Computed values

Within r2SCAN, Sc4Ni2PdAg (R-3m) is found to have an electrons per atom (filled shells, Ag 4d) of 9.7 and a band centre from the Fermi level (filled shells, Ag 4d) of -5.75 eV. Within r2SCAN, Ba3CaTiWO9 (P63mc) is found to have an electrons per atom (filled shells, Ba 5p) of 5.9, a band centre from the valence band top (filled shells, Ba 5p) of -10.91 eV, an electrons per atom (filled shells, Ti 3d) of 2.1, a band centre from the valence band top (filled shells, Ti 3d) of -2.41 eV, an electrons per atom (filled shells, W 5d) of 3.1 and a band centre from the valence band top (filled shells, W 5d) of -4.26 eV. hexagonal InN₂SbSc₄ (P6̄m2) was studied in r2SCAN, where its electrons per atom (filled shells, Sb 5s) equals 1.6, its band centre from the Fermi level (filled shells, Sb 5s) equals -10.20 eV, its electrons per atom (filled shells, Sb 5p) equals 3.6, its band centre from the Fermi level (filled shells, Sb 5p) equals -3.80 eV, its electrons per atom (filled shells, N 2p) equals 4.2 and its band centre from the Fermi level (filled shells, N 2p) equals -4.29 eV. hexagonal ScTe₂Tl (P6₃/mmc) was studied in r2SCAN+rVV10, where its electrons per atom (filled shells, Tl 6s) equals 1.9, its band centre from the valence band top (filled shells, Tl 6s) equals -5.82 eV, its electrons per atom (filled shells, Tl 6p) equals 1.0, its electrons per atom (filled shells, Sc 3d) equals 1.7, its band centre from the valence band top (filled shells, Sc 3d) equals -2.91 eV and its electrons per atom (filled shells, Te 5s) equals 1.7. Within r2SCAN, orthorhombic AlNiY₃ (Pnma) is found to have an electrons per atom (filled shells, Y 4d) of 2.1, a band centre from the Fermi level (filled shells, Y 4d) of -1.38 eV, an electrons per atom (filled shells, Ni 3d) of 8.9, a band centre from the Fermi level (filled shells, Ni 3d) of -2.08 eV, an electrons per atom (filled shells, Al 3p) of 2.4 and a band centre from the Fermi level (filled shells, Al 3p) of -2.18 eV. Within r2SCAN+rVV10, triclinic C₁₇H₁₈N₂O (P1̄) is found to have an electrons per atom (filled shells, C 2p) of 2.8, a band centre from the valence band top (filled shells, C 2p) of -5.01 eV, an electrons per atom (filled shells, H 1s) of 0.7, a band centre from the valence band top (filled shells, H 1s) of -5.30 eV, an electrons per atom (filled shells, O 2p) of 4.6 and a band centre from the valence band top (filled shells, O 2p) of -3.86 eV. monoclinic HfSc₅ (C2/m) was studied in r2SCAN, where its electrons per atom (filled shells, Sc 3d) equals 1.8, its band centre from the Fermi level (filled shells, Sc 3d) equals -0.93 eV, its electrons per atom (filled shells, Hf 5d) equals 3.2 and its band centre from the Fermi level (filled shells, Hf 5d) equals -0.95 eV. Within r2SCAN, orthorhombic Ga₂InSc₆ (Immm) is found to have an electrons per atom (filled shells, Ga 4s) of 1.2, a band centre from the Fermi level (filled shells, Ga 4s) of -6.61 eV, an electrons per atom (filled shells, Ga 4p) of 2.8 and a band centre from the Fermi level (filled shells, Ga 4p) of -2.13 eV. Within r2SCAN+U, monoclinic AgCu₂O₆Te (C2/c) is found to have an electrons per atom (filled shells, Ag 4d) of 9.4, a band centre from the valence band top (filled shells, Ag 4d) of -2.88 eV, an electrons per atom (filled shells, Cu 3d) of 9.2, a band centre from the valence band top (filled shells, Cu 3d) of -3.65 eV, an electrons per atom (filled shells, Te 5s) of 0.8 and a band centre from the valence band top (filled shells, Te 5s) of -10.31 eV. Within r2SCAN, orthorhombic BaCsF₆Hg (Imma) is found to have an electrons per atom (filled shells, F 2p) of 5.7 and a band centre from the valence band top (filled shells, F 2p) of -1.82 eV. Within r2SCAN, Ca2Ni3PtP4 (P-4m2) is found to have an electrons per atom (filled shells, Ni 3d) of 8.9, a band centre from the Fermi level (filled shells, Ni 3d) of -2.42 eV, an electrons per atom (filled shells, Pt 5d) of 9.0, a band centre from the Fermi level (filled shells, Pt 5d) of -4.31 eV, an electrons per atom (filled shells, P 3p) of 4.0 and a band centre from the Fermi level (filled shells, P 3p) of -4.45 eV. ScPdAgZn (F-43m) was studied in r2SCAN, where its electrons per atom (filled shells, Sc 3d) equals 1.9, its band centre from the Fermi level (filled shells, Sc 3d) equals -2.36 eV, its electrons per atom (filled shells, Pd 4d) equals 9.4, its band centre from the Fermi level (filled shells, Pd 4d) equals -3.27 eV, its electrons per atom (filled shells, Ag 4d) equals 9.8 and its band centre from the Fermi level (filled shells, Ag 4d) equals -5.53 eV.